DFT results

Si(001)-(2×1):H surface, apart from the reacting sites, reaction GeH3* + H* → GeH2* + H2(g) (elimination from an adsorbed fragment; the group's H leaves with the other site's H, and its Ge atom bonds to that site) at the two atoms of one dimer (Si-GeH3 and Si-H), 2.36 nm² cell / RPBE//r²SCAN+rVV10 (remark: not checked against measurements; a lower path may exist; the saddle may be that of another motion) / barrier height 2.45 eV / reverse activation energy from the adsorbed products 1.27 eV
amorphous Al2O3 with 7.2 OH per nm², reaction OH* + Hacac → acac* + H2O (Hacac = acetylacetone (enol)), 1.11 nm² cell / optB88-vdW//r²SCAN+rVV10 (remark: r2SCAN+rVV10 missed its lab check on barriers; one patch of a glass that a learned potential made; the slab has a lower form) / reaction barrier from the adsorbed state 0.65 eV / TS energy relative to separated reactants -0.87 eV
amorphous multicomponent oxide with In, Ga and Zn cations in a mole ratio of 3:2:1, metal with the most spin at an O vacancy (charge +1) / LAK on r²SCAN geometries (remark: not checked against measurements; a learned potential made the glass; the isotropic part lacks core polarization; such forms are almost never the stable ones; most sites may ionize in a larger cell) / isotropic ¹¹⁵In hyperfine coupling (mean over 8 sites where that is In) 2960 MHz / ¹¹⁵In contact hyperfine constant (min over sites where that atom is In, N = 8) 1633 MHz / maximum ¹¹⁵In a_iso across the 8 sites where that metal is indium 4605 MHz / scatter (1σ) of the isotropic ¹¹⁵In hyperfine coupling (over 8 sites where that is In) 978 MHz / isotropic ¹¹⁵In hyperfine coupling (mean over the 5 sites where it's bonded to 4 O) 2809 MHz / isotropic ¹¹⁵In hyperfine coupling (mean over the 3 sites where it's bonded to 5 O) 3211 MHz
W_Zr point defect in suspended monolayer 1T-ZrSe2 / dielectric-dependent range-separated hybrid r²SCAN (remark: such values missed their lab check) / double donor level (1+/2+) above E_v 0.25 eV / double donor level (1+/2+) below E_c 1.57 eV / absolute (+2/+1) transition level (vacuum level = 0) -6.25 eV / donor level (0/1+) above E_v 0.59 eV / donor level (0/1+) below E_c 1.23 eV / absolute (+1/0) transition level (vacuum level = 0) -5.91 eV
aqueous [BiF(OH)(H2O)3]⁺, distorted square pyramidal, singlet / B3LYP-D4/C-PCM with no outer waters / largest harmonic wavenumber 3824 cm⁻¹
ferroelectric orthorhombic phase of HfO2 with 6.25% Ce on cation sites, the dopants filling neighbouring cation layers perpendicular to [010] one after another, stress-free, Hf30Ce2O64 cell, single domain, axis 1 the long one and 3 along the polarization as counted from fluorite / LDA (remark: not checked against measurements) / e33 -1.66 C/m² / e31 -1.26 C/m² / e32 -1.40 C/m² / e15 -0.13 C/m² / e24 0.71 C/m²
bare Ru(0001), ordered monolayer of the alcohol C18H38O (R-OH → RO* + ½ H2, R = octadecyl), 5.29 molecules per nm², 1 per cell / optB88-vdW on rev-vdW-DF2 geometries (remark: this kind of calculation missed its lab check; such changes were mostly too negative; noisy by about 0.05 eV) / WF shift vs. uncoated substrate -2.11 eV
the gas-phase oxidative addition Pt(CH3)2(CO) + HCl → PtH(CH3)2Cl(CO) / transition-state theory with Eckart tunneling on CCSD(T)//ωB97X-D3(BJ) (remark: the same calculation in ωB97M-V missed its lab check on rates; overstated, as the saddle lies below the reactants; may be far slower at low pressure; its basis overbinds saddles with such heavy atoms, so the barrier is probably too low) / log₁₀[k_∞(100 °C)/(cm³ molec⁻¹ s⁻¹)] -12.8 / log₁₀[k_∞(200 °C)/(cm³ molec⁻¹ s⁻¹)] -12.9 / log₁₀[k_∞(300 °C)/(cm³ molec⁻¹ s⁻¹)] -12.9 / log₁₀[k_∞(400 °C)/(cm³ molec⁻¹ s⁻¹)] -12.8